## CuAm2(SO4)2(TeO3)2 (No. 2)
DFT-r2SCAN results
effective mass of holes at 5° to the a-axis: 18 m_0

## NaBeBO3 (P-1)
DFT-r2SCAN results
m*h (11° off [110]): 1.7 m_0
m*h (14° off [1−11]): 3.1 m_0
m*h (16° off [011]): 11 m_0

## C12H14O5S (No. 2)
r2SCAN+rVV10 results
effective mass of holes at 3° to the b-axis: 5.0 m_0
hole effective mass mh* at 19° from the (001) normal: 5.5 m_0

## Rb2TiCl4F2 (C2/m)
r2SCAN+rVV10 results
hole effective mass mh* at 2° from the (001) normal: 1.2 m_0
mh* along b: 1.3 m_0
effective mass of holes at 2° to the a-axis: 20 m_0

## strontium cobalt oxide Sr3Co2O6 (No. 15)
r2SCAN+U results
effective mass of holes at 32° to the bc-plane normal: 3.2 m_0
mh* along b: 10 m_0
hole eff. mass (32° from c): 16 m_0

## NaSr3Be3(BO3)3F4 (No. 160)
DFT-r2SCAN results
ab-plane hole mass: 2.1 m_0
hole mass parallel to the c-axis: 2.4 m_0

## Li3TeSe3Cl (No. 160)
r2SCAN+rVV10 results
ab-plane hole mass: 0.96 m_0
hole mass parallel to the c-axis: 2.3 m_0

## TiOF (P41212)
r2SCAN+U results
ab-plane hole mass: 21 m_0
hole mass parallel to the c-axis: 10 m_0

## C7H9AuCl2N (No. 12)
r2SCAN+rVV10 results
mh* along b: 0.61 m_0
effective mass of holes at 15° to the bc-plane normal: 10 m_0
hole eff. mass (15° from c): 19 m_0

## C6H9AsO6 (R3c)
r2SCAN+rVV10 results
ab-plane hole mass: 8.1 m_0
hole mass parallel to the c-axis: 12 m_0

## NiO2 (R-3m)
r2SCAN+U+rVV10 results
ab-plane hole mass: 2.0 m_0
hole mass parallel to the c-axis: 2.2 m_0

## silver palladium bromide Ag2PdBr8 (No. 12)
r2SCAN+rVV10 results
effective mass of holes at 8° to the a-axis: 2.2 m_0
mh* along b: 2.4 m_0
hole effective mass mh* at 8° from the (001) normal: 6.8 m_0

## C7H14ClN10NdO6 (No. 2)
r2SCAN+rVV10 results
[1−10] hole mass: 9.7 m_0

## cobalt antimony sulfide (No. 61)
DFT-r2SCAN results
hole mass parallel to the c-axis: 0.36 m_0
mh* (∥ a): 0.78 m_0
mh* along b: 1.2 m_0

## potassium lithium protactinium sulfide KLi3Pa2S6 (No. 12)
DFT-r2SCAN results
mh* along b: 5.8 m_0

## strontium aluminum molybdenum oxide Sr6AlMo3O14 (No. 5)
r2SCAN+U results
[10−1] hole mass: 1.9 m_0
[101] hole mass: 6.5 m_0